DFT results

PBEsol run on Ca3Ag3As2P (P-6) finished: volume = 20.1 Å³ per atom
LDA run on Hf3ZrO4S2Te2 (P1) finished: mean distance from Hf to its 3 nearest neighbours = 2.083 Å
PBE run on Cd6S3Te2Se (P31m) finished: longitudinal speed of sound in a polycrystal = 3.519 km/s, transverse speed of sound in a polycrystal = 1.698 km/s, elastic Debye temperature = 183.2 K
PW91 run on SnSiGe2 (R3m) finished: density of states within about 0.4 eV of the Fermi level = 0.081 states/eV per atom